Calculated properties

With SCAN, we obtain for a S_B center (site 2 of 2) in ScNbB4 (space group #47) (1 in 16) (remark: doubtful: it includes the strain energy of another functional's geometry) a substitution energy of 3.60 eV.
With EAM (force field), we obtain for a (001) slab of r-TiAl2 (12.0 Å film) a surface energy of 1.09 J/m².
With optB88-vdW, we obtain for a 2D sheet of rhombohedral CrCl3 (space group #148) (2 layers) an electron affinity of 5.05 eV.
With r²SCAN+rVV10, we obtain for a Li_i^{0} center in beta-Sn3N4 (28-atom cell) a computed gap between filled and empty levels of 0.000 eV.
With optB86b-vdW, we obtain for a Vac_In^{0} center in CuPt-ordered In0.5Ga0.5As (space group #160) (28-atom cell, from the pure elements) (remark: doubtful: it includes the strain energy of another functional's geometry) a defect formation energy of 2.32 eV.
Calculations on CoPdNi (space group #156) with GGA-PBEsol yield a lattice constant a of 2.592 Å and a lattice constant c of 6.199 Å.
With GGA-PBE, we obtain for the (001) surface of monoclinic HfO2 (space group P21/c) (5.2 Å film) an ionization potential of 7.08 eV.
Calculations on a 2D sheet of Sn2GeSe6 (space group #162) (1 layer) with PBE+D3(BJ) yield an electron affinity of 5.34 eV.
With HSE03, we obtain for In2PN (space group P-4m2) a computed band gap of 0.00 eV.
With GGA-PBEsol, we obtain for a Sn_Sb center in GaSb (1 in 16) a lattice constant a of 6.107 Å, a mean distance from the doped site to its 4 nearest neighbours of 2.604 Å and a change in volume per atom of -0.234 %.
Calculations on a Sn_Mn^{0} center in AuMnSn (space group #216) (24-atom cell, from the pure elements) with BLYP (remark: doubtful: it includes the strain energy of another functional's geometry) yield a defect formation energy of 1.01 eV.
Calculations on a Si_Al center (next to 3 Ni) in NiCuAl4 (space group #156) (1 in 16) with r²SCAN yield a substitution energy of 0.34 eV.
With GGA-PBE, we obtain for a (11-20) slab of Ti2NP (space group #166) (4.8 Å film) a density of states within about 0.2 eV of the Fermi level of 0.531 states/eV per atom.
With GGA-PBEsol, we obtain for the (110) surface of tetragonal SrC2 (space group I4/mmm) (8.7 Å film) a computed band gap of 1.66 eV.
With r²SCAN+D3(BJ)-ATM, we obtain for LaS (space group #139) a density of states within about 0.4 eV of the Fermi level of 0.497 states/eV per atom and a highest zone-centre vibration of the computed cell of 264.1 cm⁻¹.
Calculations on MgZnGe2O4 (space group #6) with GGA-PBEsol yield an energy of formation of -1.49 eV per atom.